Computed values

SrSiN2 [P21/c] by derived from diffusion Monte Carlo on cohesion (with LDA's fixed nodes) and from the RPA on formation and cohesion (on r2SCAN's orbitals) -> RPA underestimation of the cohesive energy 0.21 eV atom⁻¹
TeS2 (tellurium disulfide) [R-3m] by derived from diffusion Monte Carlo on cohesion (with LDA's fixed nodes) and from the RPA on formation and cohesion (on r2SCAN's orbitals) -> RPA underestimation of the cohesive energy 0.07 eV atom⁻¹